Simulation summary

Compound, System, Method, Remark, Initial-state contribution to the O 1s binding energy shift from the average over O atoms in the defect-free film [eV], "O 1s BE shift (initial state only, same atom, defective minus pristine) [eV]"
amorphous InGaZnO4 (a-InGaZnO4), "O atom (bonded to 1 In, 1 Ga and 1 Zn; 2.70 Å from the defect) at an O vacancy holding two H (charge 0; as two H on metals; the missing O was bonded to 3 In and 1 Zn; nearest metals In at 1.8 Å, Zn at 2.0 Å, In at 2.2 Å, In at 2.6 Å and Ga at 3.5 Å)", r2SCAN, not checked against measurements; a learned potential made the glass; includes a lasting rearrangement of the glass; with the core hole its sign may differ, -0.21, -0.14